DFT results

Crystal & System & Theory & Remark & Energy of the final state relative to the neutral dangling bond alone and H2O in the gas [eV] \\
\hline
Si DB with three O nearest neighbours near the Si(001)/SiO$_2$ interface (model #4) & 3.3 Å into the amorphous SiO2 from interface 1, total charge 0, reaction: Si• + H2O → Si-OH + H & RPBE & one path at one site in one model; the bonds that change differ from those named; only one step of a longer route, starting from an intermediate; not checked against measurements & 0.18 \\
Ge dangling bond with two Ge and one Si back-bond near the SiO$_2$/Si$_{0.25}$Ge$_{0.75}$(001) interface, the Si$_{0.25}$Ge$_{0.75}$ relaxed & 0.5 Å into the Si0.25Ge0.75 from interface 2, total charge 0, reaction: Ge• + H2O → Ge-OH + H & LC-ωPBE & one path at one site in one model; the released atom ends up bonded, not free; an end point may not be fully relaxed; the path dips below its end; not checked against measurements & 1.66 \\